DFT results

| crystal | space group | system | theory | remark | result |
|---|---|---|---|---|---|
| Mo1 Se3 Ta1 Te1 | #25 | neutral vacancy on the tellurium sublattice (VTe), 24-atom supercell, referenced to the pure elements | r2SCAN+rVV10 | doubtful: the cells may differ in a second way, such as a distortion that only some of them made, so their differences needn't come from the stated change | ΔEf 2.3 eV |
| Ba3 Ga4 Si2(110) surface | #12 | slab thickness = 12.1 Å | r2SCAN | - | calculated band-gap energy 0.0 eV |
| Ag2 Co2 Cu1(001) surface | #12 | slab thickness = 16.6 Å | HSE06 | doubtful: it includes the strain energy of another functional's geometry | E_surf 1.0 J m⁻² |
| As2 Bi1 La4 Se1 | #10 | tungsten-on-bismuth substitution (WBi), 1 of 4 replaced | r2SCAN | - | density of electronic states g(E) within roughly 0.4 eV on either side of the Fermi level 0.246 states/eV per atom |
| CaCu2O3 | Pmmn | Ag substituting for Cu, 1 in 16 | LDA | doubtful: it includes the strain energy of another functional's geometry | ΔE_sub 1.0 eV |
| Al1 Ba1 Ga1 O4 | #173 | - | WC | - | average electron effective mass 0.40 m0 |
| stannite Ag₂CdGeSe₄(100) surface | #121 | slab thickness = 11.7 Å | HSE06 | - | ⟨dNN⟩ 2.439 Å; slab thickness between the outermost nuclei 12.08 Å; min. internuclear distance 2.303 Å |
| C8 Nb1 Si7 | #115 | neutral vacancy on the silicon sublattice (VSi) (site 3 of 3), 64-atom simulation cell | r2SCAN | - | average outward movement of the atoms coordinating the defect site 0.162 Å; greatest distance moved by any host atom 0.162 Å |